| Crystal | Space group | Case | Method | Remark | Result |
|---|---|---|---|---|---|
| InAl4As2Sb3 | Cm, No. 8 | - | SevenNet-0+D3(BJ) (machine-learned potential) | - | isotropic shear modulus μ (Hill approximation) 19.21 GPa; Young's modulus (Voigt–Reuss–Hill average) 51.80 GPa; ν_VRH 0.349; Vickers hardness (empirical model) 2.900 GPa; polycrystalline P-wave velocity 4.284 km s⁻¹; aggregate shear-wave velocity VS 2.065 km s⁻¹ |
| P2S3 (diphosphorus trisulfide) | Pmn21, No. 31 | ultrathin sheet, 2 layers | DFT (r2SCAN) | - | CBM depth below vacuum 3.58 eV |
| Ni5Al3 | Cmmm | As substituting for Al (next to 4 Al and 8 Ni), 1 in 12 | hybrid DFT (HSE06) | - | near-Fermi-level density of states (DOS, window half-width ≈ 0.4 eV) 0.350 states/eV per atom |
| HfW2TiO8 | Cmm2 | neutral H interstitial, 24-atom cell | DFT (r2SCAN) | - | near-Fermi-level density of states (DOS, window half-width ≈ 0.4 eV) 0.325 states/eV per atom |
| (101)-oriented CaNi4Sn2 surface | I4/mcm, No. 140 | 5.4 Å film | DFT (LDA) | doubtful: it includes the strain energy of another functional's geometry | surface formation energy 1.46 J/m² |
| Zr2Ti3NbN6 | Pm, No. 6 | neutral zirconium-on-titanium antisite defect (site 1 of 3), 24-atom cell | DFT (PBEsol) | - | near-Fermi-level density of states (DOS, window half-width ≈ 0.4 eV) 0.366 states/eV per atom |
| ScMnF5 | C2/c, No. 15 | neutral copper interstitial defect, 28-atom cell, from the pure elements | optPBE-vdW | doubtful: it includes the strain energy of another functional's geometry | ΔEf 2.74 eV |
| Ca2Pt3Sn | R-3m, No. 166 | gold-for-platinum substitution, 1 in 12 | DFT (r2SCAN) | - | a-axis length 5.671 angstrom; cell parameter along the c axis 12.99 angstrom; average bond length at the dopant site (12 nearest neighbors) 3.039 angstrom; relative change in mean atomic volume 0.807 % |
| Hf2VSnS8 | P2/m | sheet, 1 layer | vdW-DF-C09 | - | workfunction 6.00 eV |
| (110)-oriented Pd4In3Al surface | P4/mmm, No. 123 | 11.1 Å film | r2SCAN+SOC | - | calculated band gap Eg 0.00 eV |
| (110)-oriented HfZrCSi surface | P4/mmm, No. 123 | 12.5 Å film | DFT (PBEsol) | - | workfunction 4.63 eV |
| WVO4 | Pmn21, No. 31 | - | SevenNet-0 (machine-learned potential) | doubtful: it relaxed to a cell whose proportions differ from the given one's by over 8% | min. optical phonon freq. at Γ (imag. as negative) 63.91 cm-1 |
| HfTiMo2N2 | Pm, No. 6 | - | DFT (r2SCAN) | - | a-axis length 4.790 angstrom; length of lattice vector b 3.000 angstrom; cell parameter along the c axis 5.313 angstrom |
| ScAlN2 | Cm, No. 8 | neutral nitrogen vacancy (site 1 of 6), 36-atom cell, from the pure elements | PET-MAD-S 1.6 (machine-learned potential) | - | ΔEf 4.43 eV |
| (010)-oriented In2ZrTe3 surface | C2/m, No. 12 | 6.4 Å film | vdW-DF-cx | doubtful: it includes the strain energy of another functional's geometry | surface formation energy 0.71 J/m² |
| Ti3AlC | R-3m | Nb substituting for Al, 1 in 7 | DFT (r2SCAN) | - | a-axis length 5.910 angstrom; cell parameter along the c axis 7.245 angstrom; average bond length at the dopant site (12 nearest neighbors) 2.951 angstrom; relative change in mean atomic volume 0.964 % |